Calculated properties

We ran r2SCAN+rVV10//rev-vdW-DF2 on the reaction CHCO* → CHC* + O* on Co(0001) (remark: not checked against measurements) and found that its ΔE_rxn (species adsorbed separately) is -0.45 eV. When the dissociative (e,2e) reaction of gas-phase SiH₂(SH) leading to neutral SiH(SH) and the H⁺ ion is calculated with r2SCAN-D4//ωB97X-D3(BJ) (remark: not checked against measurements), the thermochemical onset at 0 K is 16.08 eV. We ran DFT-r2SCAN on an O atom (bonded to 2 In, 1 Ga and 1 Zn; 3.94 Å from the defect) at an O vacancy (charge +2; the missing O was bonded to 1 In and 2 Ga; nearest metals In at 2.0 Å, Ga at 2.6 Å, Ga at 2.7 Å, Zn at 3.1 Å and Zn at 3.3 Å) in a-InGaZnO (In:Ga:Zn = 2:1:1) (remark: not checked against measurements; a learned potential made the glass; without the cell's charged background, about 0.2 eV higher per unit of positive charge; with the core hole its sign may differ) and found that its initial-state contribution to the O 1s binding energy shift from the average over O atoms in the defect-free film is 0.20 eV and its defect-induced initial-state shift in the O 1s binding energy of the same atom is -0.08 eV. When randomly placed H atoms on N sites in ZrN (Fm-3m) (5.8 per 100 lattice sites, or 12% of the N sites, atoms at rest, averaged over directions) is calculated with LDA + Kubo-Greenwood on PBEsol geometries (remark: not checked against measurements), the residual resistivity ρ_0 is 65.6 μΩ cm and the residual resistivity per unit defect concentration is 11 μΩ cm per % of sites. When an adatom of Mo on free-standing monolayer 1T-PtS2 is calculated with DFT-HSE06 (remark: the same atoms are lower as another defect; the spin is unsure; such sites, shapes and spins missed their lab check), the total spin magnetisation (q = +2) is 4 μ_B and the total spin magnetisation (q = -1) is 3 μ_B. When the transition state of the gas-phase ligand exchange Rh(CH2CHCHCH2)Cp + AlCl3 → Rh(CH2CHCHCH2)Cl + AlCpCl2 (elementary reaction 1 of 2 in the spin-singlet route) is calculated with ωB97X-D3(BJ), the Al–C separation for the bond created by the reaction is 2.09 angstrom and the bond order (Mayer) of the Al–C bond formed on going from reactants to products is 0.69. We ran detailed balance with unit sticking on r2SCAN+rVV10//rev-vdW-DF2 on AlHI₂ on the mixed aluminum/nickel-terminated NiAl (110) surface (remark: the same calculation in rev-vdW-DF2 missed its lab check on binding energies) and found that its common logarithm of the desorption rate coefficient k_des in s⁻¹ at 200 °C is -8.5, its common logarithm of the desorption rate coefficient k_des in s⁻¹ at 300 °C is -4.1 and its common logarithm of the desorption rate coefficient k_des in s⁻¹ at 400 °C is -1.0. When cyclopentadienyl on the Ir(211) surface (surface cell area 1.82 nm²) is calculated with r2SCAN+rVV10//rev-vdW-DF2 (remark: not checked against measurements), the average formation energy per adsorbate at a coverage of 3.8 nm⁻², relative to gas-phase CH₄ and H₂ is 4.80 eV. When S in place of one Si atom 2.6 Å below the Si-terminated MnP-type RhSi(011) surface (axes b < a < c) is calculated with RPBE on rescaled rev-vdW-DF2 geometries (remark: the same calculation in rev-vdW-DF2 missed its lab check on pure metals; reference state: run without spin, though it may be magnetic), the impurity segregation energy, E(this site) − E(same site type 4.2 Å deep) is 0.40 eV. When a-C:H (36% H) containing one added K atom (charge state q = +1, lowest-energy site per supercell, averaged over supercells) is calculated with DFT-r2SCAN (remark: this method missed its lab check; the glass is a bond-switching model), the nearest-neighbor distance of K is 2.65 angstrom. We ran r2SCAN+rVV10 on Gd,Ce-codoped t-Hf₀.₅Zr₀.₅O₂ (P42/nmc) with 6.25% Gd and 3.12% Ce on the cation sublattice and 1.56% of O sites vacant for charge compensation (σ = 0, single SQS configuration, Zr₁₅Hf₁₄Gd₂CeO₆₃) and found that its V/N_cation is 33.81 Å3. When the product complex for the gas-phase silylation reaction WBr₅ + Si₂H₆ → W(SiH₃)Br₄ + SiH₃Br (calculated as a doublet) is calculated with ωB97X-D3(BJ), the d(W–Br) for the bond broken by the reaction is 4.04 angstrom, the W–Br Mayer BO (bond cleaved in the reaction) is 0.03, the breaking Si–Si bond length is 4.06 angstrom, the MBO(Si–Si), bond broken by the reaction is 0.00, the W–Si separation for the bond created by the reaction is 2.39 angstrom and the bond order (Mayer) of the W–Si bond formed on going from reactants to products is 1.04.